[the study of doping limits (r2SCAN, against HSE06's band edges)] Ga4GeSb2Se (I-42m, tetragonal): n-type doping limit below the conduction-band bottom = 0.36 eV, p-type doping limit above the valence-band top = 0.09 eV
[r2SCAN+rVV10] Zr4GeC2 (Cmcm, orthorhombic): density = 6.73 g/cm³, energy above competing phases = 41 meV/atom, cohesive energy = 7.13 eV/atom, states at Fermi level = 0.43 per eV per atom
[r²SCAN] ordered Ta0.5Nb0.5ON (C2/m, monoclinic): electronic permittivity = 7.27, lowest optical vibration at Γ = 68 cm⁻¹, highest vibration at Γ, with the longitudinal shift = 1021 cm⁻¹
[r²SCAN] AgBS2 (I-42d, tetragonal), no spin: density = 4.70 g/cm³, cohesive energy = 4.07 eV/atom